First-principles data

When an O atom (bonded to 1 In, 1 Ga and 2 Zn; 2.89 Å from the defect) at an O vacancy (charge 0; the missing O was bonded to 1 In, 1 Ga and 2 Zn; nearest metals Ga at 1.6 Å, Zn at 1.7 Å, In at 2.1 Å, Zn at 2.6 Å and Ga at 3.3 Å) in amorphous mixed oxide of indium, gallium and zinc in the atomic proportions 1:1:4 is calculated with DFT-r2SCAN (remark: such values missed their lab check; a learned potential made the glass), the ¹⁷O quadrupole coupling constant (C_Q) is -1.95 MHz and the ηQ is 0.63. When W on In's site next to a vacancy of Ga in InGaZnO4 (space group P2/m) (with its cations ordered, on the In site with 6 O neighbours at a mean 2.19 Å, net spin 1 μB at charge +1 and 0 μB at charge 0, in a metastable form at charge +1) is calculated with HISS (remark: the same atoms are lower as another defect; from an extrapolated curve; such barriers missed their lab check, and real ones can be far lower), the classical hole-capture energy barrier from the crossing of the configuration-coordinate curves, initial charge 0 is 0.03 eV.